Calculated properties

Ni23OsSi8 [P4/mmm] by DFT (r2SCAN) (remark: the magnetic order is undecided) -> maximum local magnetic moment 0.21 Bohr magnetons, Js 0.11 T, absolute spin polarisation at the Fermi level 54 %, FM stabilisation energy against the most favourable competing order 1 meV per magnetic atom